DFT results

Within PET-OMat-S (machine-learned potential), NbVB2 [Pmc21] is found to have a lowest ω<sub>opt</sub>(Γ) (< 0 if imaginary) of 211.8 1/cm.
Sn<sub>5</sub>SSe<sub>3</sub>Te [R3m, No. 160] (+1.5% uniaxial strain parallel to [0001]) was studied in HISS, where its calculated bandgap energy equals 0.3 eV.
Ag<sub>6</sub>TeSe<sub>6</sub> [R-3m, No. 166] was studied in r2SCAN, where its lattice parameter along the a axis equals 12.14 Å, its c lattice constant equals 7.403 Å, its mass per unit volume equals 6.585 g/cm3 and its mean nearest-neighbor separation equals 2.588 Å.
Y3ScO6 [R-3] (+1% uniaxial strain along [11-20]) was studied in r2SCAN, where its average volume per atom equals 14 Å³/atom.
CdZnK<sub>2</sub>STe<sub>2</sub> [Cm, No. 8] was studied in evGW@r2SCAN, where its calculated bandgap energy equals 3.3 eV.
Cd<sub>2</sub>Si<sub>2</sub>PSbAs<sub>2</sub> [C2, No. 5] (-1% uniaxial strain parallel to [010]) was studied in LDA, where its calculated bandgap energy equals 0.6 eV.
Within HSE06, Ca<sub>2</sub>Sr<sub>6</sub>N<sub>4</sub>Se [R3m, No. 160] (biaxially strained by -0.8% in the (0001) plane) is found to have a calculated bandgap energy of 0.7 eV.
α-Pt<sub>2</sub>Si (+2% [001] uniaxial strain, lateral dimensions fixed) was studied in HSE06, where its lowest ω<sub>opt</sub>(Γ) (< 0 if imaginary) equals 125.8 1/cm.
intermetallic Hf<sub>4</sub>PtZn [Cmmm, No. 65] was studied in BLYP, where its density of states within about 0.2 eV of the Fermi energy equals 0.601 states/eV per atom.
Lu<sub>2</sub>NBi [P4/nmm, No. 129] was studied in r2SCAN, where its average volume per atom equals 22 Å³/atom.
Within r2SCAN+D3(BJ)-ATM, the barium strontium chloride Ba<sub>2</sub>SrCl<sub>6</sub> [P-62m, No. 189] (shear strain of +3% between the [1-100] and [0001] directions) is found to have a calculated smallest direct gap of 4.860 eV.
Sr<sub>2</sub>SH<sub>2</sub> [I4/mmm, No. 139] was studied in PBEsol, where its compression modulus equals 47 GPa.
intermetallic Mg<sub>4</sub>PdSn [I422, No. 97] (cell parameters taken from Mg<sub>4</sub>PdAl) was studied in r2SCAN, where its density of states within about 0.2 eV of the Fermi energy equals 0.381 states/eV per atom.
Ba2YAlO5 [Imma] was studied in LDA (remark: doubtful: it includes the strain energy of another functional's geometry), where its enthalpy of formation equals -3.4 eV/atom.
intermetallic Mg<sub>2</sub>NbAg<sub>3</sub> [P4/mmm, No. 123] (cell parameters taken from Mg<sub>2</sub>NbPd<sub>3</sub>) was studied in r2SCAN+SOC, where its density of states within about 0.2 eV of the Fermi energy equals 0.403 states/eV per atom.
La<sub>4</sub>PAsSb<sub>2</sub> [P2/m, No. 10] (+1% [001] uniaxial strain, lateral dimensions fixed) was studied in HSE06, where its density of states within about 0.2 eV of the Fermi energy equals 0.057 states/eV per atom, its strain energy equals 1.076 meV atom⁻¹ and its uniaxial normal stress (compression negative) equals 1.105 GPa.